DFT results

## CuMnSb (I-4m2)
DFT (PBE) results
energy of formation: 0.1 eV/atom

## tetragonal YSc2InN4 (I-4m2, tetragonal)
DFT (PBEsol) results
bulk modulus: 188 GPa

## B3 AlP
DFT (PBE) results
computed smallest direct gap: 3.085 eV
observed: smallest direct gap = 3.62 eV (zincblende, 298 K)

## rocksalt MgTe, at 3 GPa
MACE-MPA-0 (machine-learned potential) results
enthalpy relative to the wurtzite structure: -53.99 meV/atom

## tetragonal Hf2N (P42/mnm, tetragonal)
MACE-MPA-0 (machine-learned potential) results
volume: 16 Å³/atom

## monoclinic CdMg3O4 (Cm, monoclinic)
PW91 results
volume: 13 Å³/atom

## rhombohedral GeSi2C2 (R3m, rhombohedral), at 6 GPa
DFT (LDA) results
volume: 12 Å³/atom

## tetragonal CoAgCuAl (I-4m2, tetragonal), +2% biaxial strain in the (001) plane, other dimensions held
EAM (force field) results
energy relative to the unstrained cell: 9.801 meV/atom
mean in-plane stress, positive in tension: 5.293 GPa